| formula | symmetry | case | theory | remark | result |
|---|---|---|---|---|---|
| zinc-blende SiC | - | substitutional cobalt on the silicon site (CoSi), overall spin moment 1 μB when the defect charge is 0, 2 μB when it is -1, metastable arrangement when it is -1 | HISS | from an extrapolated curve; such barriers missed their lab check, and real ones can be far lower | ΔEb for electron capture, q = 0 (classical, from potential energy curves along the configuration coordinate) 0.58 eV; hole capture barrier Eb (classical, CCD, initial charge state q = -1) 1.13 eV |
| Si2H6(a) → SiH3SiH2(a) + H(a) on the Ir(211) surface with a preadsorbed fluorine density of 12.8 atoms/nm² | - | periodic surface cell of 1.09 square nanometres | harmonic transition-state theory on optB88-vdW//rev-vdW-DF2 | the same calculation in rev-vdW-DF2 missed its lab check on clean surfaces' barriers; the layer rearranges into a higher form than its reference, and a lower one may exist; the barrier may be too low, as DFT didn't follow the whole path; an earlier saddle may be higher | log10 of the reactive sticking coefficient at 300 °C, neglecting site blocking by the layer 0.0 |
| adsorbate-free Al(111) surface | - | ordered monolayer of the phosphonic acid C10H6F17O3P (R-PO(OH)2 → RPO3* + H2, R = 1H,1H,2H,2H-perfluorodecyl), grafting density 2.9 molecules/nm², 1 per simulation cell | BEEF-vdW on rev-vdW-DF2 geometries | not checked against measurements; a thicker slab binds a little more weakly | SAM formation energy per molecule vs the unfunctionalized surface and gas-phase precursor (negative if exothermic) -3.93 eV |
| monoclinic HfO2 | P21/c | Lu on Hf's site next to Ta on Hf's site, charge -1, spin 1/2, about C1 symmetry, nucleus: Hf with 7 O at 2.01 to 2.27 Å, 3.39 Å from the atom with the most spin | HSE06 | hardly checked against measurements for such a metal; the isotropic part lacks core polarization | ¹⁷⁷Hf A-tensor eigenvalue of smallest magnitude 3.74 MHz; intermediate-magnitude principal value of the ¹⁷⁷Hf hyperfine tensor 4.63 MHz; ¹⁷⁷Hf principal hyperfine coupling constant (largest in magnitude) 5.95 MHz |
| reaction Zr(cyclo[CCHCHCHCH])CpCl2* → ZrCpCl2* + cyclo[CCHCHCHCH]* on Al-terminated D023-ZrAl3(110) | - | - | harmonic transition-state theory on optB88-vdW//rev-vdW-DF2 | the same calculation in rev-vdW-DF2 missed its lab check on barriers | log10 of the forward rate constant in s⁻¹ at 200 °C 8.8; log10 of the forward rate constant in s⁻¹ at 300 °C 9.5; log10 of the forward rate constant in s⁻¹ at 400 °C 10.0; log10 kb (s⁻¹ per site, unit coverages) at 300 °C 8.7 |
| wurtzite AlN | P63mc | S on N's site next to Ti on Al's site, charge +1, spin 1/2, about Cs symmetry, nucleus: Al with 4 N at 1.86 to 1.94 Å, 2.76 Å from the atom with the most spin, mean of 2 alike | r²SCAN on HSE06 geometries | the isotropic part lacks core polarization | isotropic component of the aluminum-27 hyperfine interaction 13.5 MHz; ²⁷Al anisotropic hyperfine constant b (A∥ = a + 2b) -0.47 MHz |
| gas-phase dissociative ionization e⁻ + Al(EtCp)Me2 → Al(EtCp)Me⁺ + CH3 + 2 e⁻ | - | - | CCSD(T)//ωB97X-D3(BJ) | not checked against measurements | thermochemical threshold Eth(0 K) 8.22 eV |
| fluorinated bixbyite In2O3(111), with 3.4 F per nm² | - | ligand transfer F* + SiCl2(CH3)2 → Cl* + SiFCl(CH3)2, which hands Cl to a top In atom (originally bonded to 3 O and 3 F), 1.78 nm² cell | r²SCAN+rVV10 | not checked against measurements; the reagent may bind far more strongly at the surface's O | reactant adsorption energy before reaction (negative means binding) -0.49 eV |
| hydroxylated α-Al2O3(0001) (15.3 bridging OH/nm²) | - | C atom (in a molecule with no bond to the surface; bonded to 3 H and N; one of 4 alike) of intact adsorbed SiMe2(NMe2)2, 0.73 nm⁻² coverage | HSE06 ΔSCF on r²SCAN+rVV10 geometries | not checked against measurements | change in C 1s binding energy from that of C bonded to one N and 3 H in bis(dimethylamino)dimethylsilane vapour -0.78 eV |
| amorphous In-Ga-Zn oxide (In:Ga:Zn = 3:2:1) | - | O atom (bonded to 3 In and 1 Zn; 2.79 Å from the defect) at an O vacancy (charge 0; the missing O was bonded to 1 Ga and 3 Zn; nearest metals Zn at 1.6 Å, Ga at 1.7 Å, Zn at 2.3 Å, Zn at 2.5 Å and In at 3.2 Å) | LAK on r²SCAN geometries | such values missed their lab check; a learned potential made the glass | ¹⁷O quadrupole coupling C_Q (eQV_zz/h) -2.57 MHz |
| Si–Si bond rupture in aqueous medium with OH⁻ as the etching species (silicon represented by the cluster SiH2(SiH3)–SiH3) | - | associative attack at 1 molar etchant, with 6 more water molecules included explicitly | LC-ωPBE-D3(BJ)/SMD//B3LYP-D4 | this method missed its lab check | relative free energy of the product complex (PC) at 25 °C, with the sum of the isolated reactants set to zero -60.1 kJ/mol |
| MoSi2 | I4/mmm | O trapped at a vacancy of Si, O next to 2 Si and 1 Mo, including the vacancy's formation, O taken from O2 gas, removed Si referred to the pure element | PBEsol on rescaled r²SCAN geometries | not checked against measurements; vacancy energies converge slowly with the cell's size in this crystal | solution energy without ZPE correction 1.52 eV; solution energy including r2SCAN zero-point energy 1.55 eV |
| α-quartz SiO2 | - | substitutional fluorine on the oxygen site adjacent to substitutional hafnium on the silicon site (FO–HfSi), spin-1/2 center with charge 0 and roughly C1 symmetry | HSE06 | this charge is never the stable one | sum of F atomic spin populations 0.13 electrons; sum of Hf atomic spin populations 0.15 electrons; sum of O atomic spin populations 0.24 electrons; sum of Si atomic spin populations 0.48 electrons |
| TiSi2 | Fddd, No. 70 | I bound to the Ti vacancy | PBEsol on rescaled r²SCAN geometries | not checked against measurements; the small cell strains the interstitial, raising its energy | log10 of the vacancy concentration per host atom required to trap 50% of the I at 100 °C -38.7; log10 of the vacancy concentration per host atom required to trap 50% of the I at 400 °C -21.8; log10 of the vacancy concentration per host atom required to trap 50% of the I at 800 °C -14.0 |
| a-InGaZnO4 terminated by OH at an areal density of 6.9 nm⁻² | - | band of the bend of OH bonded to Ga and In (one mode per cell) at the reacting site before the step O-H* + TiCl4 → O-TiCl3* + HCl, slab model with a cell area of 1.2 nm² | rev-vdW-DF2 | not checked against measurements; one small patch, and a learned potential made the glass | per-cell infrared absorption intensity for light polarized normal to the surface 6.6 km/mol |
| the aqueous cleavage of the Si-Si bond of SiH(SiH3)(OH)-SiH3 (a cluster model of silicon) by water (helped by NH3) | - | 3 further explicit waters, etchant at 1 mol/L, associative path | ωB97M-V/SMD//B3LYP-D4 | this method missed its lab check | electronic energy ΔE of the product complex referenced to the free reactants -133.6 kJ/mol |
| clean GaN(10-10) surface | - | ordered monolayer of the phosphonic acid C4H11O3P (R-PO(OH)2 → RPO3H* + H*, R = butyl, H* on a surface anion), grafting density 3.04 molecules/nm², 1 per simulation cell | optB88-vdW on rev-vdW-DF2 geometries | not checked against measurements; protons moved, so the layer isn't quite the equation's product | SAM formation energy per molecule vs the unfunctionalized surface and gas-phase precursor (negative if exothermic) -5.72 eV |
| clean InAs(110) | - | reaction H2S → SH* + H* (dissociative adsorption), 1.57 nm² simulation cell | RPBE//r²SCAN+rVV10 | r2SCAN+rVV10 missed its lab check on barriers | activation barrier from the adsorbed state 0.84 eV; ETS relative to separated reactants 0.60 eV; barrier for the back reaction out of an intermediate 0.18 eV |
| HfZrO4 | Pc | Al on Hf's site next to W on Hf's site, polar orthorhombic phase, Hf and Zr in alternate (001) planes, charge -2, spin 3/2, about C1 symmetry, nucleus: O with 2 Zr at 2.01 to 2.14 Å and 1 W at 2.07 Å, 2.07 Å from the atom with the most spin | PBEsol on HSE06 geometries | - | isotropic hyperfine interaction with the oxygen-17 nucleus -2.01 MHz; anisotropic ¹⁷O hyperfine coupling constant b (A∥ = a + 2b) 1.81 MHz; integrated spin magnetization in the atom's Voronoi volume 0.112 electrons |
| rhombohedral LaAlO3 | - | palladium interstitial defect (Pd_i) | HSE06 | a lower state may be missing; this method missed its lab check on levels | zero-phonon line for electron capture in charge state +2 2.75 eV; lattice relaxation energy for electron capture by the +2 charge state 1.41 eV; mean energy of the phonons coupled to electron capture by a center of charge +2 82 meV; lower bound on the HR factor for electron capture at charge +2 17.3; configuration-coordinate crossing-point barrier for electron capture by the +2 charge state 0.32 eV; luminescence peak if a centre of charge +2 captures an electron radiatively 1.33 eV |
| amorphous Ga2O3 | - | O atom (bonded to 3 Ga; 3.62 Å from the defect) at interstitial H (charge -1; as a hydroxyl; nearest metals Ga at 2.4 Å, Ga at 2.5 Å, Ga at 2.7 Å, Ga at 3.3 Å and Ga at 3.3 Å) | r2SCAN | not checked against measurements; a learned potential made the glass; metals trap two of the electrons; includes a lasting rearrangement of the glass; without the cell's charged background, about 0.2 eV higher per unit of positive charge; with the core hole its sign may differ | initial-state contribution to the O 1s binding energy shift from the average over O atoms in the defect-free film -0.24 eV; change in the atom's initial-state O 1s binding energy on introducing the defect -0.68 eV |
| NbN | P-6m2 | interstitial Ir | PBEsol on r²SCAN geometries | not checked against measurements | solution energy of Ir relative to bulk Ir 11.38 eV |
| amorphous oxide with a metal composition of In:Ga:Zn = 2:3:1 | - | O atom (bonded to 2 Ga and 2 Zn; 2.81 Å from the defect) at an O vacancy with one H 5.5 Å away (charge +1; as H on metal; the missing O was bonded to 1 In and 2 Ga; the metals nearest to the vacant site are Ga at 1.8 Å, Ga at 2.1 Å, In at 2.3 Å, Ga at 2.8 Å and Ga at 3.3 Å) | r2SCAN | not checked against measurements; a learned potential made the glass; without the cell's charged background, about 0.2 eV higher per unit of positive charge; with the core hole its sign may differ | initial-state contribution to the O 1s binding energy shift from the average over O atoms in the defect-free film 0.77 eV; change in the atom's initial-state O 1s binding energy on introducing the defect 0.22 eV |
| tetragonal (P42/nmc) ZrO2 with Y on 3.12% of the cation sites and H on 1.56% of the anion sites | - | stress-free, one quasi-random Zr31YO63H cell | PBEsol | the same calculation in r2SCAN+rVV10 missed its lab check | mean static dielectric constant at fixed strain 50.4; lowest principal static κ at fixed strain 19.9; intermediate principal value of the clamped static dielectric tensor 65.4; maximum principal value of the clamped static dielectric tensor (constant strain) 65.8 |